First-principles data

When Cu3Lu3SeS5 in P31m, No. 157 (shear strain of +3% between the [1-100] and [11-20] directions) is calculated with SevenNet-0 (machine-learned potential), the energy relative to the unstrained cell is 1.949 meV/atom and the shear stress is 1.032 GPa.
When a freestanding sheet of BiSb3SeTe5 (uniaxial strain of +1% in the sheet plane, transverse to the shortest primitive vector) is calculated with DFT (r2SCAN), the energy relative to the unstrained cell is 0.525 meV/atom and the uniaxial stress, positive in tension is 0.538 N/m.
We ran PET-OMat-S (machine-learned potential) on triiron tetraselenide in C2/m, No. 12 (uniaxially strained by -1% along [100]) and found that its energy relative to the unstrained cell is 0.417 meV/atom and its uniaxial stress, positive in tension is -0.782 GPa.
When CrLaCl2F4 in I4/mmm, No. 139 (ε_biax = -1% in the (001) plane) is calculated with MACE-MPA-0 (machine-learned potential), the energy relative to the unstrained cell is 2.790 meV/atom and the mean in-plane stress, positive in tension is -1.918 GPa.
We ran DFT (r2SCAN) on CuHg2InS4 in Cm (-1.2% biaxial strain in the (100) plane) and found that its energy relative to the unstrained cell is 2.261 meV/atom and its mean in-plane stress, positive in tension is -1.201 GPa.
We ran DFT-PBEsol on InGa2Al3N6 in P3m1 (-2.25% biaxial strain in the (0001) plane) and found that its energy relative to the unstrained cell is 15.17 meV/atom and its mean in-plane stress, positive in tension is -9.525 GPa.
We ran PET-OMat-S (machine-learned potential) on Al6VTa in Cmmm, No. 65 (ε_biax = +1% in the (010) plane) and found that its energy relative to the unstrained cell is 2.875 meV/atom and its mean in-plane stress, positive in tension is 2.902 GPa.
When PdCaBN in P4/nmm, No. 129 (ε_biax = +2% in the (110) plane) is calculated with DFT (r2SCAN) (remark: doubtful), the energy relative to the unstrained cell is 9.345 meV/atom.